Simulation summary

Calculations on the reaction CH3* → CH2* + H* (decomposition of an adsorbed fragment; the group's H moves to a surface Ge atom that is three or more bonds from its site) at the two atoms of one dimer (Ge-CH3 and Ge-H) on otherwise clean Ge(001)-2×1 (2.56 nm² cell) with r2SCAN+rVV10 yield a d(H–Ge) at the TS (bond formed) of 1.60 angstrom, a d(C–H) at the TS (bond cleaved) of 2.14 angstrom and a lower bound on ν‡ (imaginary mode, absolute value) of 681 cm⁻¹.